Calculated properties

At the HSE06 on r2SCAN+rVV10 geometries level, tetragonal (P42/nmc) HfO2 with Pb on 3.12% of the cation sites and compensating vacancies on 1.56% of the O sites (stress-free, one quasi-random Hf31PbO63 cell) (remark: not checked against measurements; the tetragonal cell is distorted, and is tetragonal only on average) shows a calculated band gap (counting any defect levels) of 5.05 eV.
At the r2SCAN+rVV10 level, wurtzite Zn0.67Mg0.33O with 8.33% Li on the cation sublattice compensated by V_O on 4.17% of O sites (no applied stress, one SQS realization with cell contents Zn28Mg16Li4O46) (remark: the same calculation in HSE06 missed its lab check) shows a calculated band gap (counting any defect levels) of 1.96 eV.
At the PBEsol level, perovskite-phase SrTiO3 with Zr occupying 1 of the Ti sites in 4 formula units (epitaxial (001) film, +3% in-plane biaxial strain, P1 symmetry) (remark: not checked against measurements; for one orientation of the dopants) shows a calculated band gap of 2.71 eV.
According to LDA, bilayer SnS2 (antiparallel, AbC AcB stacking) (1 GPa out-of-plane compression, bottom-to-top site notation, anions capitalized) (remark: not checked against measurements) has a calculated band gap of 1.27 eV.
At the PBEsol level, (Li, Zr) co-doped layered hexagonal GaN with 2.08% Li and 4.17% Zr on the cation sites, layers held flat (no applied stress, one SQS realization with cell contents Ga45Zr2LiN48) (remark: the same calculation in HSE06 missed its lab check) shows a calculated band gap (counting any defect levels) of 1.33 eV.
At the PBEsol level, antipolar orthorhombic (Pbca) HfO2 with Si on 6.25% of the cation sites, with the dopants filling adjacent cation planes in turn, normal to the polar phase's b axis (stress-free, Hf30Si2O64 cell) (remark: not checked against measurements) shows a calculated band gap (counting any defect levels) of 4.07 eV.
At the optB86b-vdW level, an antiparallel bilayer of Bi2Se3 on InSe in AbbA BaCbA stacking (stacking sequence read from the bottom up, capital letters denote anions, lattice-matched by strain) (remark: not checked against measurements) shows a calculated band gap of 0.75 eV.
According to HSE06 on r2SCAN+rVV10 geometries, an AbbA CaB-stacked parallel PtSe2-on-GaSe heterobilayer (stacking sequence read from the bottom up, capital letters denote anions, lattice-matched by strain) (remark: not checked against measurements) has a calculated band gap of 1.74 eV.
According to HSE06 on r2SCAN+rVV10 geometries, SrTiO3 with the perovskite structure (epitaxial (001) film, -3% in-plane biaxial strain, I4cm symmetry) (remark: not checked against measurements) has a calculated band gap of 3.83 eV.
According to HSE06, Ti-substituted wurtzite GaN (cation-site fraction 18.8%) with compensating cation vacancies (cation-site fraction 6.25%) (no applied stress, one SQS realization with cell contents Ga36Ti9N48) (remark: this method missed its lab check) has a calculated band gap (counting any defect levels) of 3.02 eV.
At the HSE06 on r2SCAN+rVV10 geometries level, wurtzite GaN doped with 8.33% Gd on the cation sites ((0001) film, equibiaxial strain +3%, one SQS realization (Ga44Gd4N48), lowest unconstrained path found for polarization switching in 48 f.u.) (remark: 4f levels left out) shows a calculated band gap (at the transition state) of 2.56 eV.
At the PBEsol level, HfO2:Sc (6.25 cat%) in the monoclinic P21/c phase with compensating V_O on 1.56% of sites (lattice-matched to the polar phase's (001) plane under -3% biaxial strain, own minimum-energy orientation, cation disorder from a single Hf30Sc2O63 SQS) (remark: not checked against measurements) shows a calculated band gap (counting any defect levels) of 3.64 eV.